Calculated properties

InBNP (P3m1) by MACE-MPA-0 (machine-learned potential) => lowest zone-center optical phonon frequency (negative if imaginary) 96.37 cm-1
rock-salt sodium chloride, under uniaxial strain of +2% in the [001] direction by MS2 => lowest zone-center optical phonon frequency (negative if imaginary) 144.2 cm-1